DFT results

Calculations on D03-ordered AlFe3 with Meep, on r2SCAN yield a contrast of the mask's dense lines of 96.4 % and a mask's difference in best focus between two pitches of 6.8 nm.
With HSE06 with spin-orbit coupling, we obtain for Sb4Te3 (R-3m) an inversion energy by HSE06 (negative if inverted) of -1.09 eV.
With r2SCAN+U, we obtain for KTi(HPO4)(PO4) (Pc) a calculated least direct gap of 3.54 eV.
Calculations on intermetallic Pt2SnBi3 (R-3) with r2SCAN+rVV10 yield a density of 12.63 g/cm³, an energy above competing phases of 66 meV/atom, a cohesive energy of 4.17 eV/atom and a states at Fermi level of 0.36 per eV per atom.
With DFT-HSE06, we obtain for potassium thulium oxide (KTmO2) (R-3m) (remark: 4f levels left out) a calculated band gap of 5.70 eV.
Calculations on intermetallic LiSc2Mg8 (C2/m) with DFT-r2SCAN yield a resistivity at 300 K of a square wire 8 nm wide in r2SCAN, with any correction for spin-orbit coupling of 38.9 μΩ cm, a Drude lifetime of the electrons at 300 K in r2SCAN, with any correction for spin-orbit coupling of 14.4 fs, a phonon-limited resistivity at 77 K by Ziman's formula in r2SCAN, with any correction for spin-orbit coupling of 3.68 μΩ cm, a plasma energy in r2SCAN, with any correction for spin-orbit coupling of 3.71 eV, a rise of the phonon-limited resistivity with temperature at 300 K in r2SCAN, with any correction for spin-orbit coupling of 0.368 % per K and a ratio of the highest to the lowest resistivity by direction of 1.40.
With r2SCAN+rVV10, we obtain for rhodium tin antimonide (Rh2SnSb) (Pmc21) a density of 10.11 g/cm³, an energy above competing phases of -22 meV/atom, a cohesive energy of 5.05 eV/atom and a states at Fermi level of 0.17 per eV per atom.
With DFT-r2SCAN, we obtain for intermetallic Zr10Sn3Bi3 (P-62m) a density of 8.45 g/cm³, an energy above competing phases of 8 meV/atom, a cohesive energy of 5.12 eV/atom and a states at Fermi level of 0.60 per eV per atom.
With DFT-r2SCAN, we obtain for bismuth scandium telluride (BiSc4Te3) (P63/mmc) a volume of 26.1 Å³/atom.
Calculations on zinc indium aluminum oxide (ZnInAlO4) (Cmcm) with r2SCANh (remark: without LO-TO splitting) yield a top optical phonon of 800 cm-1.
Calculations on Ga4GeSb2Te (I-42m) (temperature: 600, bands: hse06, carriers: holes, doping: 19) with phonons at Γ and the response to a field (r2SCAN+rVV10) yield a static permittivity, as AMSET was given it of 16.4 and a polar phonon's effective energy of 24 meV.
Calculations on NdCo2Ge2 (I4/mmm) (wavelength: 633, thickness: 10) with DFT-PBEsol yield a least plasma energy over polarisations of 3.15 eV, a ratio of the second-greatest to the greatest of the three principal plasma energies of 0.64, a reflectance at 633 nm of 46 %, a plasmonic quality −ε1/ε2 at 633 nm of 0.00, a lightness L* of 71 and a redness a* of 6.
Calculations on intermetallic CrNi6Sn (P4/mmm) with DFT-r2SCAN yield a largest atomic moment of 2.36 μB, a magnetisation of 0.27 T, a size of the spin polarisation at Fermi level of 47 % and a lead of parallel spins over the best other order of 36 meV per magnetic atom.
With r2SCAN+rVV10, we obtain for Ge2AsTe4 (C2/m) a net moment of 0.00 μB/atom.
With DFT-r2SCAN, we obtain for eta6-Sn4Cu5 a bulk modulus of 95 GPa.
Calculations on the (001) surface of Na2NiO2 (Cmc21) (no spin) with r2SCAN+rVV10 (remark: may be polar) yield a surface energy of 0.84 J/m2.